Calculated properties

With r2SCAN+rVV10, we obtain for a surface Zn atom (bonded to 4 O; 1.8 Å below the adsorbate-free surface's top heavy atom) beside intact adsorbed RuCp2 on bare amorphous InGaZnO4 (coverage 0.86 per nm²) (remark: one small patch, and a learned potential made the glass; a bond of the surface opens) a minimum Zn–O bond length of 1.88 Å and a d_max(Zn–O) of 2.23 Å.